Simulation summary

Compound; Case; Functional; Remark; Result
4H-SiC; substitutional F impurity at the C site paired with a Si vacancy defect, 4H polytype, charge +2, spin 3/2, on the hexagonal site of Si and the quasi-cubic site of C, about Cs symmetry, nucleus: F with 2 Si at 1.89 to 1.90 Å, part of the defect, 3.29 Å from the atom with the most spin; HSE06; "a state with opposed spins is lower; not HSE06's ground state"; "net spin on the atom (in its Voronoi cell) 0.022 electrons; net p spin on the atom (in its PAW sphere) 0.006 electrons"
Si-I; substitutional Mn dopant, charge -1, spin 2, about Cs symmetry, nucleus: Mn with 4 Si at 2.43 to 2.47 Å, part of the defect and with the most spin; r²SCAN on HSE06 geometries; may be spin-contaminated; net spin on the atom (in its Voronoi cell) 4.072 electrons
monoclinic HfO2; interstitial Co atom, charge +1, spin 1, about Ci symmetry, nucleus: Hf with 7 O at 2.03 to 2.27 Å, 4.7 Å from the atom with the most spin, mean of 2 alike; PBEsol on HSE06 geometries; -; net spin on the atom (in its Voronoi cell) 0.003 electrons
β-Si3N4; substitutional P impurity at the Si site paired with a N vacancy defect, charge -3, spin 1/2, on the N site with 3 Si at a mean 1.74 Å, about Cs symmetry, nucleus: Si with 4 N at 1.62 to 1.77 Å, 3.41 Å from the atom with the most spin; PBEsol on HSE06 geometries; its atoms moved far from the named sites; net spin on the atom (in its Voronoi cell) 0.002 electrons